ZrRuIrIn (F-43m, #216) | r2SCAN | ε′(633 nm) 3.5 | imaginary part of the relative permittivity at 633 nm 24
Y4SnC2S (P-6m2, #187) | r2SCAN | ε′(633 nm) 3.1 | imaginary part of the relative permittivity at 633 nm 9.4
Pd5HgAs (P4/mmm, #123) | r2SCAN | ε′(633 nm) -5.2 | imaginary part of the relative permittivity at 633 nm 23
ScCuZn3 (P21/m) | r2SCAN | ε′(633 nm) -7.7 | imaginary part of the relative permittivity at 633 nm 15
LaRu2Si2N (I4/mmm) | r2SCAN | ε′(633 nm) 6.1 | imaginary part of the relative permittivity at 633 nm 12
Y2ScAlC (P4/mmm, #123) | r2SCAN | ε′(633 nm) 12 | imaginary part of the relative permittivity at 633 nm 19
Sc2SnN (R-3m) | r2SCAN | ε′(633 nm) -3.0 | imaginary part of the relative permittivity at 633 nm 15
La8RhIr3Au3 (R-3m, #166) | r2SCAN | ε′(633 nm) -4.1 | imaginary part of the relative permittivity at 633 nm 14
Au8Zn (I4/mmm, #139) | r2SCAN | ε′(633 nm) -14 | imaginary part of the relative permittivity at 633 nm 3.5
Mg2Ag (P-62m) | r2SCAN | ε′(633 nm) -20 | imaginary part of the relative permittivity at 633 nm 25
YCo2Sb2 (I4/mmm) | r2SCAN | ε′(633 nm) 4.3 | imaginary part of the relative permittivity at 633 nm 15
SrPd2In (Pmma, #51) | r2SCAN | ε′(633 nm) -8.1 | imaginary part of the relative permittivity at 633 nm 15
YMg11 (I41/amd, #141) | r2SCAN | ε′(633 nm) -26 | imaginary part of the relative permittivity at 633 nm 20
SrMgAg4 (F-43m, #216) | r2SCAN | ε′(633 nm) -14 | imaginary part of the relative permittivity at 633 nm 9.1
In2Sn5 (Immm) | r2SCAN | ε′(633 nm) -37 | imaginary part of the relative permittivity at 633 nm 24
Ba2Cu4InGe3 (P-4m2, #115) | r2SCAN | ε′(633 nm) -5.8 | imaginary part of the relative permittivity at 633 nm 12
La2PdTe (Cmcm, #63) | r2SCAN+rVV10 | ε′(633 nm) 4.0 | imaginary part of the relative permittivity at 633 nm 8.4
Ni8Si2As (C2/m) | r2SCAN | ε′(633 nm) -3.5 | imaginary part of the relative permittivity at 633 nm 17
ScAg2Si2 (I4/mmm, #139) | r2SCAN | ε′(633 nm) 0.47 | imaginary part of the relative permittivity at 633 nm 20
Zr2Ir3Ge (R-3m, #166) | r2SCAN | ε′(633 nm) 0.92 | imaginary part of the relative permittivity at 633 nm 22
HfNiRuAl (F-43m, #216) | r2SCAN | ε′(633 nm) 5.2 | imaginary part of the relative permittivity at 633 nm 14
TaV2Mo6 (P-1) | r2SCAN | ε′(633 nm) -2.9 | imaginary part of the relative permittivity at 633 nm 28
MgPd2Cu (I4/mmm, #139) | r2SCAN | ε′(633 nm) -9.4 | imaginary part of the relative permittivity at 633 nm 17
FeIr3 (I4/mmm) | r2SCAN | ε′(633 nm) -5.3 | imaginary part of the relative permittivity at 633 nm 43